Calculated properties

## hydroxylated monoclinic HfO2(-111) surface (2.3 terminal OH/nm², 2.3 bridging OH/nm²), surface Hf atom (bonded to 6 O, and to F of the adsorbate; 1.9 Å below the adsorbate-free surface's top heavy atom) beside intact adsorbed CHF3, coverage 0.76 × 10¹⁴ cm⁻²
PBEsol ΔSCF on r²SCAN+rVV10 geometries results
remark: its lab check passed, but had no case like this; less sure for a transition metal in a compound
Hf 4f7/2 relative binding energy (substrate line set to zero): 0.24 eV